Formula	Space group	System	Theory	Longest distance from S to its first shell of neighbours [Å]	Mean transverse strain [%]
WOS	Cmmm	+1% uniaxial strain along [100]	DFT (PBEsol)	2.370	-0.239